DFT (PBE) gives trigonal CoTi2 (space group P-3m1) a density ρ of 5.822 g cm⁻³, a mean nearest-neighbor separation of 2.526 Å, an a of 2.886 Å, a unit-cell parameter c of 6.115 Å and a mean Ti-site bond distance (CN = 3) of 2.526 Å.
DFT (PBEsol) gives rhombohedral ScBiTi2O6 (space group R3) a density ρ of 6.362 g cm⁻³, a mean nearest-neighbor separation of 2.040 Å, an a of 5.404 Å, a unit-cell parameter c of 13.80 Å and a mean Ti-site bond distance (CN = 6) of 2.029 Å.